First-principles data

crystal; space group; system; theory; remark; result
HF₂⁻-mediated Hf–O bond scission in the HfO₂ model cluster Hf(OH)₃-OHf(OH)₃ in water; -; no further explicit waters, etchant at 1 mol/L, a path on which the metal first binds the new group; ωB97M-V/SMD//B3LYP-D4; "this method missed its lab check; includes the metal's uptake of water; the metal may hold too few waters; with so few waters the separated reactants lie too high, so the etchant seems too reactive; forms with a further bridge, which can be much lower, were left out"; "electronic energy of the fourth transition state relative to the separated reactants (Hf-O breaks) -127.8 kJ/mol; electronic energy of the product complex relative to the separated reactants -136.2 kJ/mol"
RhO(CH2CHCH2) adsorbed on Rh(111); -; -; rev-vdW-DF2; this method missed its lab check; formation energy (against Rh(s), CH4(g), H2O(g) and H2(g)) 3.34 eV
GaP; F-43m; C on Ga's site at the antiphase boundary on (110), after sliding sideways from the ideal structure, charge +1; PBEsol on rescaled r²SCAN geometries (VASP); "not checked against measurements; the reference site may not be converged"; segregation energy (on the site nearest the fault plane, negative if bound) -0.693 eV
perovskite CaZrO3; -; (110) film at -2% biaxial strain, space group Pnma; DFT-LDA; not checked against measurements; "strain energy relative to the stress-free cell 20.1 meV per formula unit; mean in-plane stress (positive if tensile) -3.6 GPa"
4H-silicon carbide; -; Co substituting for Si, 4H polytype, charge 0, spin 1/2, on the hexagonal site of Si, about Cs symmetry, nucleus: C with 3 Si at 1.88 to 1.90 Å and 1 Co at 1.93 Å, 1.93 Å from the atom with the most spin; PBEsol on HSE06 geometries; may be spin-contaminated; "isotropic ¹³C hyperfine coupling a -7.59 MHz; axial ¹³C hyperfine coupling b (A∥ = a + 2b) -2.40 MHz; net spin on the atom (in its Voronoi cell) 0.004 electrons"
gas-phase reaction SbCl3(NCMe) → SbCl3 + MeCN; -; NCMe: acetonitrile; PBE0-D3(BJ); a ligand is only loosely held; "Sb-N distance to the leaving ligand in the reactant 2.984 Å; total Wiberg-Mayer bond order to the leaving ligand 0.06; Bader charge on the leaving ligand in the reactant 0.01 e; electronic dissociation energy to unrelaxed fragments 37 kJ/mol"
baddeleyite-type hafnium oxide; -; N interstitial, charge 0, spin 1/2, about C1 symmetry, nucleus: Hf with 7 O at 2.09 to 2.29 Å and 1 N at 2.19 Å, 2.19 Å from the atom with the most spin; r²SCAN on HSE06 geometries; the isotropic part lacks core polarization; "isotropic ¹⁷⁷Hf hyperfine coupling a -12.1 MHz; axial ¹⁷⁷Hf hyperfine coupling b (A∥ = a + 2b) 0.73 MHz"
indium gallium oxide (amorphous, 1 In per 5 Ga); -; "Ga atom (neighbours O at 1.80, 1.85 and 1.93 Å; H at 1.59 Å; nearest metal Ga at 2.72 Å; 1.59 Å from the defect) at an O vacancy holding one H (charge +1; as H on metal; the missing O was bonded to 3 Ga; nearest metals Ga at 1.8 Å, Ga at 2.2 Å, Ga at 2.3 Å, Ga at 2.8 Å and Ga at 3.4 Å)"; LAK on r²SCAN geometries; "such values missed their lab check; a learned potential made the glass"; "quadrupole coupling C_Q of ⁷¹Ga -22.8 MHz; field-gradient asymmetry η 0.69"
gas-phase dissociative electron attachment e⁻ + MoOCl(NEt2) → MoOCl⁻ + NEt2; -; -; B2GP-PLYP-D3(BJ)//ωB97X-D3(BJ); "not checked against measurements; a ground state's spin is unsure"; thermochemical threshold energy at 0 K 2.08 eV
clean TiN(100) surface; -; reaction imidazole → C3H3N2* + H* (by C-H scission, on the surface's metal atoms), 1.16 nm² supercell, gas pressure 10 Pa; transition-state theory on optB88-vdW//r²SCAN+rVV10; "r2SCAN+rVV10 missed its lab check on sticking probabilities; its electronic state is in doubt"; "Arrhenius activation energy of the reaction from the adsorbed state (250 °C) 0.97 eV; log10 of the rate constant of the reaction from the adsorbed state in s⁻¹ (250 °C) 3.2; log10 of the reverse rate constant in s⁻¹ (250 °C) 5.4; log10 of the reaction probability per collision (250 °C) -3.9"
SiBr₃I* → SiBr₂I* + Br* on the Si-terminated tetragonal WSi₂(112) surface; -; -; rev-vdW-DF2; "not checked against measurements; an adsorbate has partly split"; reaction energy (each species adsorbed separately) -1.20 eV
gaseous ZnCp2⁺; -; doublet, cation of: bis(cyclopentadienyl)zinc; ωB97X-D3(BJ); -; "shortest Zn-C distance (center to ligand) 2.055 Å; longest Zn-C distance (center to ligand) 3.397 Å; Cp-Zn-Cp angle 149 degrees"
θ-tantalum nitride; -; Ta vacancy; RPBE; not checked against measurements; "relaxation volume -3.6 Å³; change in the total moment from the defect 1.2 μB; slope of the formation energy with tensile biaxial strain in the (001) plane -34 meV/%; slope of the formation energy with tensile strain under uniaxial stress along [100] -12 meV/%"
H:InP(001)-2×2; -; neutral Ge atom on In's site, 1 H/dimer, cell area 1.39 nm²; rev-vdW-DF2//r²SCAN+rVV10; r2SCAN+rVV10 missed its lab check; "segregation energy from the tenth atomic layer to the second atomic layer (negative if favourable) -0.30 eV; segregation energy from the tenth atomic layer to the fourth atomic layer (negative if favourable) -0.29 eV; segregation energy from the tenth atomic layer to the sixth atomic layer (negative if favourable) -0.06 eV; segregation energy from the tenth atomic layer to the eighth atomic layer (negative if favourable) -0.02 eV"
reaction [Si(C₆H₅O₂)₂(OH)₂](aq) ⇌ [Si(C₆H₄O₂)₂(OH)]⁻(aq) + H₂O + H⁺(aq); -; ligand, in any protonation state: catecholate; ωB97M-V/C-PCM//B3LYP-D4 with no outer waters and a literature proton hydration energy; the same calculation in ωB97M-V/SMD missed its lab check; pKa at 25 °C -4.0
clean copper (111) surface; -; "reaction RuCp2 → C10H9Ru* + H* (by C-H scission; RuCp2 = bis(cyclopentadienyl)ruthenium) at a full inhibitor layer of acetic acid (bound by AcOH → C2H3O2* + ½ H2; 6.7 per nm²), less one molecule per cell,, 1.48 nm² supercell, gas pressure 10 Pa"; transition-state theory on optB88-vdW//r²SCAN+rVV10; "not checked against measurements; an unconfirmed saddle; the inhibitors move aside, over an unknown barrier; with estimated vibrations"; "Arrhenius activation energy of the reaction from the adsorbed state (250 °C) 2.60 eV; log10 of the rate constant of the reaction from the adsorbed state in s⁻¹ (250 °C) -12.4; log10 of the reverse rate constant in s⁻¹ (250 °C) 10.4; log10 of the reaction probability per collision (250 °C) -22.7"